Compound	Symmetry	Method	Result	observed
Cu5AuSi	R-3m, #166	DFT (r2SCAN)	compression modulus 144 GPa	-
CsZn4SbP2	R-3m, #166	DFT (r2SCAN)	cell volume per atom 23.6 Å3/atom	-
Th(PO4)Cl	P21/c, #14	r²SCAN+rVV10	rigidity modulus 37.4 GPa; elastic modulus 97.2 GPa	-
Y3Zn3N5	R3m	DD-r²SCANH with spin-orbit coupling	excess of the smallest direct bandgap over the fundamental bandgap at the DD-r2SCANH level 0.66 eV	-
Lu3AuO6	C2/m, #12	DFT (r2SCAN)	magnetization M 0.00 μB per atom	-
ScF3	Fd-3m, #227	DFT (r2SCAN)	ρ 2.11 g/cc; formation energy ΔEcp relative to the most competing phases 26 meV per atom; cohesion energy 5.90 eV per atom	ScF3 (Pm-3m): density = 2.5 g/cm³, cohesive energy = 5.86 eV per atom (heats of formation)
MnRuF5	C2/c, #15	DFT (r2SCAN)	magnetization M 0.00 μB per atom	-
Sr2CoSbO6	P21/c, #14	DFT (r2SCAN)	cell volume per atom 12.4 Å3/atom	-
CrMnOsAl	F-43m, #216	DFT (r2SCAN)	ρ 9.85 g/cc; formation energy ΔEcp relative to the most competing phases -26 meV per atom; cohesion energy 4.91 eV per atom; total density of states (TDOS) at EF 0.31 per eV per atom	-
K3LaSb2	Ibam, #72	hybrid DFT (HSE06)	computed lowest direct bandgap 1.80 eV	-
CuGa2Se3Cl	Cm, #8	r²SCAN+rVV10	formation energy per atom -0.73 eV per atom	-
NaZn2InSe4	R-3m, #166	r²SCAN+rVV10	ρ 5.23 g/cc; formation energy ΔEcp relative to the most competing phases 27 meV per atom; cohesion energy 3.14 eV per atom	-